Simulation summary

We ran r2SCAN+rVV10 on the reaction MoCp2H2 → MoH(C5H5)2* + H* (MoCp2H2 = bis(cyclopentadienyl)dihydridomolybdenum) at a full inhibitor layer of acetylacetone (enol) (bound by Hacac → C5H7O2* + ½ H2; 2.7 per nm²), less one molecule per cell, on clean (110) surface of tungsten (lateral cell area: 1.48 nm²) (remark: not checked against measurements; an unconfirmed saddle) and found that its transition-state energy referenced to the reactants at infinite separation is -2.86 eV and its transition-state destabilization by the inhibitor (positive if raised), inhibited minus uninhibited surface at their respective best sites is 2.20 eV.
When the reaction O-[C3H9Si]* + Hf(NMe2)4 → O-Hf(NMe2)3* + [C3H9Si]NMe2 (Hf(NMe2)4 = tetrakis(dimethylamido)hafnium) at a full inhibitor layer of (dimethylamino)trimethylsilane (bound by SiMe3(NMe2) + H* → SiC3H9* + C2H7N; 0.7 per nm²) on methylated amorphous SiO<sub>2</sub> with 2.8 Si-CH<sub>3</sub>/nm² and 1.4 OH/nm² (model of SiOCH) (lateral cell area: 1.45 nm²) is calculated with HSE06-D3(BJ)//r2SCAN+rVV10 (remark: not checked against measurements; an unconfirmed saddle; one patch of a glass that a learned potential made; the slab may have a lower form), the transition-state energy referenced to the reactants at infinite separation is 0.65 eV and the ΔE‡ (from the adsorbed state) is 1.61 eV.
We ran HSE06-D3(BJ)//r2SCAN+rVV10 on the reaction [C6H6N]* + Mo(MeCp)(CO)2(NO) → [C6H6N]Mo(MeCp)(CO)(NO)* + CO (Mo(MeCp)(CO)2(NO) = dicarbonyl(methylcyclopentadienyl)(nitrosyl)molybdenum) at a full inhibitor layer of aniline (bound by aniline + OH* → C6H6N* + H2O; 4.5 per nm²) on amorphous Al<sub>2</sub>O<sub>3</sub> with 7.2 OH per 100 Å² of surface (lateral cell area: 1.11 nm²) (remark: not checked against measurements; from a constrained structure, not a true saddle; one patch of a glass that a learned potential made; the slab has a lower form) and found that its transition-state energy referenced to the reactants at infinite separation is 4.28 eV and its ΔE‡ (from the adsorbed state) is 4.92 eV.
We ran r2SCAN+rVV10 on the reaction [C4H9S]* + GaMe3 → Me* + [C4H9S]GaMe2 (GaMe3 = trimethylgallium) at a full inhibitor layer of butanethiol (bound by BuSH → C4H9S* + ½ H2; 5.9 per nm²) on clean (110) surface of molybdenum (lateral cell area: 1.54 nm²) (remark: not checked against measurements; a higher saddle may lie on the way; from a constrained structure, not a true saddle) and found that its transition-state energy referenced to the reactants at infinite separation is 2.15 eV and its ΔE‡ (from the adsorbed state) is 2.56 eV.
We ran rev-vdW-DF2//r2SCAN+rVV10 on the reaction Ru(C5H5)* + H2 → RuH(C5H5)* + H* (with that H on an atom that held the fragment) on amorphous Si3N4 with 4.3 NH2 and 4.3 NH per nm², carrying the product of N-H* + RuCp2 → N-Ru(C5H5)* + CpH (1.16 nm² cell) (remark: not checked against measurements; its edge-sharing tetrahedra may be unusually reactive; one patch of a glass that a learned potential made; the slab has a lower form) and found that its transition-state energy referenced to the reactants at infinite separation is 0.75 eV and its reaction energy before product desorption, relative to the separated reactants is -0.18 eV.
We ran rev-vdW-DF2//r2SCAN+rVV10 on the reaction RuCpEt(CO)2 → C9H9O2Ru* + H* (by C-H scission; RuCpEt(CO)2 = dicarbonyl(cyclopentadienyl)(ethyl)ruthenium) at a full inhibitor layer of acetic acid (bound by AcOH → C2H3O2* + ½ H2; 7.6 per nm²) on clean (0001) surface of ruthenium (lateral cell area: 1.57 nm²) (remark: not checked against measurements; from a constrained structure, not a true saddle; the inhibitors move aside, over an unknown barrier) and found that its transition-state energy referenced to the reactants at infinite separation is 3.46 eV, its ΔE‡ (from the adsorbed state) is 3.85 eV and its transition-state destabilization by the inhibitor (positive if raised), inhibited minus uninhibited surface at their respective best sites is 5.98 eV.
We ran r2SCAN+rVV10 on the reaction [C2H3O2]* + Hf(NMe2)4 → NMe2* + [C2H3O2]Hf(NMe2)3* (Hf(NMe2)4 = tetrakis(dimethylamido)hafnium) at a full inhibitor layer of acetic acid (bound by AcOH + OH* → C2H3O2* + H2O; 4.1 per nm²), less one molecule per cell, on Mo native oxide, modeled as a-MoO<sub>3</sub> with 4.1 OH/nm² (lateral cell area: 1.46 nm²) (remark: not checked against measurements; a structure isn't fully relaxed; from a constrained structure, not a true saddle; one patch of a glass that a learned potential made; the reference layer relaxed to a lower form) and found that its transition-state energy referenced to the reactants at infinite separation is -1.32 eV.
We ran ωB97M-V//r2SCAN+rVV10 on the reaction O-[C3H9Si]* + HfCp(NMe2)3 → O-Hf(C5H5)(NMe2)2* + [C3H9Si]NMe2 (HfCp(NMe2)3 = (cyclopentadienyl)tris(dimethylamido)hafnium) at a full inhibitor layer of (dimethylamino)trimethylsilane (bound by SiMe3(NMe2) + H* → SiC3H9* + C2H7N; 2.5 per nm²) on amorphous HfO<sub>2</sub> with 6.7 OH per 100 Å² of surface (lateral cell area: 1.19 nm²) (remark: not checked against measurements; a higher saddle may lie on the way; from a constrained structure, not a true saddle; one patch of a glass that a learned potential made; the true top may be higher) and found that its transition-state energy referenced to the reactants at infinite separation is 1.47 eV and its ΔE‡ (from the adsorbed state) is 2.48 eV.
When the reaction H2 → H* + H* (with one H going to the surface's N) on bare tetragonal W2N(001), of the β-Mo2N type (lateral cell area: 1.46 nm²) is calculated with optB88-vdW//r2SCAN+rVV10 (remark: r2SCAN+rVV10 missed its lab check on barriers; its electronic state is in doubt; the slab has a lower form), the transition-state energy referenced to the reactants at infinite separation is 0.70 eV.
When the reaction [C6H3N3]H* + RuO4 → [C6H3N3]ORuO2(OH)* at a full inhibitor layer of benzotriazole (bound by benzotriazole → C6H4N3* + ½ H2; 5.0 per nm²) on clean TiN (100) facet (lateral cell area: 1.78 nm²) is calculated with rev-vdW-DF2//r2SCAN+rVV10 (remark: not checked against measurements; from a constrained structure, not a true saddle; the true top may be higher), the transition-state energy referenced to the reactants at infinite separation is 0.04 eV.
We ran r2SCAN+rVV10 on the reaction HfCp2Cl2 → Hf(C5H5)2Cl* + Cl* (HfCp2Cl2 = dichlorobis(cyclopentadienyl)hafnium) at a full inhibitor layer of butanethiol (bound by BuSH → C4H9S* + ½ H2; 6.1 per nm²), less one molecule per cell, on clean (111) surface of copper (lateral cell area: 1.48 nm²) (remark: not checked against measurements; a surface atom is drawn up, over an unknown barrier; an unconfirmed saddle; its electronic state is in doubt; the inhibitors move aside, over an unknown barrier) and found that its transition-state energy referenced to the reactants at infinite separation is 1.86 eV, its ΔE‡ (from the adsorbed state) is 2.50 eV and its transition-state destabilization by the inhibitor (positive if raised), inhibited minus uninhibited surface at their respective best sites is 2.57 eV.
When the reaction Si-N + CH3OH → Si-OCH3 + H-N of one molecule with one Si-N bond in amorphous SiCN:H dielectric whose H atomic fraction is 39% (represented by Si<sub>36</sub>N<sub>22</sub>C<sub>28</sub>H<sub>54</sub>) (for one typical Si–N bond of length 1.77 Å, Si bound to 1 N and 3 C, departing N bound to 3 Si, Si–N–Si angles of 113° and 119° to this bond) is calculated with r2SCAN+rVV10 (remark: barely checked against measurements; the glass is a bond-switching model; probably about 0.2 eV too low, to judge by coupled cluster on molecules), the ΔE‡ (relative to the separated gas molecule and glass) is 1.63 eV and the barrier to reaction from the molecule's energetically most favourable state beside the bond is 2.04 eV.
When the reaction O-H* + MoO2Cl2 → O-MoO2Cl* + HCl at a full inhibitor layer of aniline (bound by aniline + OH* → C6H6N* + H2O; 2.3 per nm²) on hydroxylated monoclinic ZrO<sub>2</sub>(-111) facet bearing 4.5 bridging OH groups per square nanometer (lateral cell area: 1.33 nm²) is calculated with rev-vdW-DF2//r2SCAN+rVV10 (remark: not checked against measurements; from a constrained structure, not a true saddle; the products lie above the transition state), the transition-state energy referenced to the reactants at infinite separation is -0.35 eV and the transition-state destabilization by the inhibitor (positive if raised), inhibited minus uninhibited surface at their respective best sites is 1.37 eV.
When the reaction Si-N + HCl → Si-Cl + H-N of one molecule with one Si-N bond in SiOCN glass (H atomic fraction 11%, model stoichiometry Si<sub>40</sub>O<sub>40</sub>N<sub>18</sub>C<sub>10</sub>H<sub>14</sub>) (one bond picked for low TS energy, r = 1.69 Å, attacked Si coordination: 2 O + 2 N, leaving N coordination: 1 H + 2 Si (117°, 135° to the bond)) is calculated with PBE0-D3(BJ) on r2SCAN+rVV10 geometries (remark: barely checked against measurements; the glass is a bond-switching model; probably about 0.2 eV too low, to judge by coupled cluster on molecules; the highest of 2 saddles; the attacked bond doesn't fully break; a higher saddle may lie on the way), the ΔE‡ (relative to the separated gas molecule and glass) is 0.23 eV and the barrier to reaction from the molecule's energetically most favourable state beside the bond is 0.79 eV.
We ran r2SCAN on r2SCAN+rVV10 geometries on the reaction Si-C + HF → Si-F + H-C of one molecule with one Si-C bond in Si<sub>40</sub>C<sub>44</sub>H<sub>60</sub> model of a-SiC:H at 42 at% H (one site picked for a low TS, d(Si–C) = 1.9 Å, CN(attacked Si) = 4 C, CN(leaving C) = 4 Si, ∠Si–C–Si = 84°, 104°, 136° to the bond) (remark: barely checked against measurements; the glass is a bond-switching model; probably about 0.2 eV too low, to judge by coupled cluster on molecules) and found that its ΔE‡ (relative to the separated gas molecule and glass) is 0.70 eV and its barrier to reaction from the molecule's energetically most favourable state beside the bond is 1.04 eV.
When the reaction Si-CH3 + HCl → Si-Cl + CH4 of one molecule with one Si-CH3 bond in organosilicate glass (SiCOH) in porous form (methyl:Si = 2:3, cell formula Si<sub>27</sub>C<sub>18</sub>O<sub>45</sub>H<sub>54</sub>) (scission of one 1.84 Å bond chosen for its low-energy product, with 3 O and 1 C around the attacked silicon and 3 H and 1 Si around the leaving carbon, whose other bonds lie 110°, 111° and 111° from it) is calculated with r2SCAN+rVV10 (remark: barely checked against measurements; the glass is a bond-switching model; probably about 0.2 eV too low, to judge by coupled cluster on molecules), the ΔE‡ (relative to the separated gas molecule and glass) is 1.61 eV and the barrier to reaction from the molecule's energetically most favourable state beside the bond is 2.02 eV.
We ran rev-vdW-DF2 on r2SCAN+rVV10 geometries on the reaction Al-O + H2O → Al-OH + H-O of one molecule with one Al-O bond in a-Zr<sub>2</sub>Al<sub>2</sub>O<sub>7</sub> (at one typical 1.81 Å bond of the attacked AlO5 unit, leaving O shared by 1 Al and 2 Zr, its other bonds at 112° and 133° to this one) (remark: barely checked against measurements; a learned potential made the glass; other bonds change too; probably about 0.2 eV too low, to judge by coupled cluster on molecules; the search is unsure in glasses with a metal; the attacked bond doesn't fully break; a higher saddle may lie on the way) and found that its ΔE‡ (relative to the separated gas molecule and glass) is 1.22 eV.